r2SCAN with HSE06 band edges predicts that the CoSi$_{2}$/GaSb(110) contact (remark: this method failed a lab check: a barrier's change between two contacts on one III–V crystal; this method failed a lab check: a barrier's change between two nitrides or other such compounds on Si or Ge) has an electron barrier of 0.36 eV and a hole barrier of 0.17 eV.
r2SCAN with HSE06 band edges predicts that the RhSi/CdTe(001) contact (remark: this method failed a lab check: a barrier's change between two contacts on one III–V crystal; this method failed a lab check: a barrier's change between two nitrides or other such compounds on Si or Ge) has an electron barrier of 0.25 eV and a hole barrier of 0.99 eV.
r2SCAN+rVV10 with HSE06 band edges predicts that NbC(100) on top of CuGaSe$_{2}$(110) (remark: this method failed a lab check: a barrier's change between two metals on one substrate) has an electron barrier of 0.73 eV and a hole barrier of 0.63 eV.
r2SCAN+rVV10 with HSE06 band edges predicts that R-3m Bi4Se3(0001) on P42/mnm MgF2(100) (remark: this method failed a lab check: a barrier's change between two metals on one substrate) has an electron barrier of 2.72 eV and a hole barrier of 6.91 eV.
r2SCAN+rVV10 with HSE06 band edges predicts that monolayer MoS2 on Pt(100) (remark: this method failed a lab check: a barrier's change between two contacts, against spectra) has an electron barrier of 0.924 eV and a hole barrier of 1.154 eV.
r2SCAN with HSE06 band edges gives the Pt$_{3}$Zn/ZnO(000$\bar{1}$) contact (remark: this method failed its lab check) an electron barrier of 0.32 eV and a hole barrier of 2.18 eV.
r2SCAN with HSE06 band edges gives the Pd$_{2}$Si/β-Ga$_{2}$O$_{3}$(100) contact (remark: this method failed its lab check) an electron barrier of 0.60 eV and a hole barrier of 3.58 eV.
r2SCAN with HSE06 band edges predicts that LaC2 on 4H-SiC(000-1) (remark: this method failed its lab check) has an electron barrier of 2.04 eV and a hole barrier of 1.09 eV.
r2SCAN with hybrid band edges predicts that an a-Si$_{0.7}$Hf$_{0.3}$O$_{1.71}$N$_{0.19}$ gate dielectric on Si (remark: a learned potential made the glass; this method failed its lab check) has an electron barrier of 2.435 eV and a hole barrier of 4.039 eV.
r2SCAN with HSE06 band edges predicts that Os on ZnSe(110) (remark: this method failed a lab check: a barrier's change between two contacts on one III–V crystal; this method failed a lab check: a barrier's change between two nitrides or other such compounds on Si or Ge) has an electron barrier of 0.80 eV and a hole barrier of 1.49 eV.
r2SCAN+rVV10 with HSE06 band edges gives P63/mcm Zr5Al3C(10-10) on P21/c Ca3WO6(010) (remark: this method failed a lab check: a barrier's change between two metals on one substrate) an electron barrier of 0.58 eV and a hole barrier of 4.04 eV.
r2SCAN with HSE06 band edges gives TiSi2 on ZnTe(001) (remark: this method failed a lab check: a barrier's change between two contacts on one III–V crystal; this method failed a lab check: a barrier's change between two nitrides or other such compounds on Si or Ge) an electron barrier of 0.81 eV and a hole barrier of 1.15 eV.
r2SCAN with HSE06 band edges predicts that LaSi2 on AlGaSb2(001) (remark: this method failed a lab check: a barrier's change between two contacts on one III–V crystal; this method failed a lab check: a barrier's change between two nitrides or other such compounds on Si or Ge) has an electron barrier of 0.02 eV and a hole barrier of 0.83 eV.
r2SCAN+rVV10 with HSE06 band edges gives NiTe$_{2}$(0001) on top of Li$_{2}$Te(111) (remark: this method failed a lab check: a barrier's change between two metals on one substrate) an electron barrier of 2.34 eV and a hole barrier of 0.58 eV.
r2SCAN with HSE06 band edges gives the ErGa$_{2}$/Si(001) contact (remark: this method failed its lab check; 4f levels left out) an electron barrier of 0.17 eV and a hole barrier of 0.95 eV.
r2SCAN+rVV10 with HSE06 band edges predicts that Pt$_{2}$Ge(10$\bar{1}$0) on top of TeO$_{2}$(101) (remark: this method failed a lab check: a barrier's change between two metals on one substrate) has an electron barrier of 1.94 eV and a hole barrier of 2.19 eV.
r2SCAN+rVV10 with HSE06 band edges predicts that ErMg(100) on top of Cu$_{3}$NbSe$_{4}$(100) (remark: this method failed a lab check: a barrier's change between two metals on one substrate; 4f levels left out) has an electron barrier of 0.89 eV and a hole barrier of 1.26 eV.
r2SCAN+rVV10 with HSE06 band edges predicts that R-3m Bi(01-12) on P4/nmm BaZrN2(001) (remark: this method failed a lab check: a barrier's change between two metals on one substrate) has an electron barrier of 1.44 eV and a hole barrier of 0.55 eV.
r2SCAN with HSE06 band edges predicts that the NbIr$_{3}$/InGaAs$_{2}$(001) contact (remark: this method failed its lab check) has an electron barrier of 0.01 eV and a hole barrier of 0.51 eV.
r2SCAN+rVV10 with HSE06 band edges predicts that ZrW$_{2}$(100) on top of MgSe(100) (remark: this method failed a lab check: a barrier's change between two metals on one substrate) has an electron barrier of 0.37 eV and a hole barrier of 2.17 eV.
r2SCAN with HSE06 band edges gives the ZrIr$_{3}$/BeTe(001) contact (remark: this method failed its lab check) an electron barrier of 1.81 eV and a hole barrier of 0.60 eV.
r2SCAN with HSE06 band edges gives the La$_{5}$Si$_{3}$/InP(001) contact (remark: this method failed its lab check) an electron barrier of 0.10 eV and a hole barrier of 1.23 eV.
r2SCAN+rVV10 with HSE06 band edges predicts that VH$_{2}$(111) on top of Cu$_{2}$O(111) (remark: this method failed a lab check: a barrier's change between two metals on one substrate) has an electron barrier of 0.66 eV and a hole barrier of 1.29 eV.
r2SCAN with HSE06 band edges gives the Zr$_{2}$Si/Si(110) contact, with segregated Mg (remark: this method failed its lab check) an electron barrier of 0.30 eV and a hole barrier of 0.82 eV.
r2SCAN with HSE06 band edges gives the YSi/Si(001) contact (remark: this method failed its lab check) an electron barrier of 0.33 eV and a hole barrier of 0.79 eV.
r2SCAN with HSE06 band edges predicts that the Ru$_{2}$Si/Si(110) contact, with segregated Ge (remark: this method failed its lab check) has an electron barrier of 0.65 eV and a hole barrier of 0.47 eV.
r2SCAN with HSE06 band edges gives the TaV$_{2}$/AlN(0001) contact (remark: this method failed its lab check) an electron barrier of 2.82 eV and a hole barrier of 2.78 eV.
r2SCAN with HSE06 band edges gives VIr on AlGaN2(10-10) (remark: this method failed its lab check) an electron barrier of 1.83 eV and a hole barrier of 2.35 eV.
r2SCAN+rVV10 with HSE06 band edges predicts that MnSb(10$\bar{1}$0) on top of SnO$_{2}$(100) (remark: this method failed a lab check: a barrier's change between two metals on one substrate) has an electron barrier of -0.34 eV and a hole barrier of 3.19 eV.
r2SCAN+rVV10 with HSE06 band edges gives Pm-3m NbRh3(111) on P63/mmc MoTe2(0001) (remark: this method failed a lab check: a barrier's change between two metals on one substrate) an electron barrier of 0.43 eV and a hole barrier of 0.78 eV.
r2SCAN+rVV10 with HSE06 band edges gives I4/mmm In(001) on P-421m BaS3(001) (remark: this method failed a lab check: a barrier's change between two metals on one substrate) an electron barrier of 0.76 eV and a hole barrier of 1.69 eV.
r2SCAN with HSE06 band edges predicts that NbNi3 on 3C-SiC(110) (remark: this method failed its lab check) has an electron barrier of 0.51 eV and a hole barrier of 1.71 eV.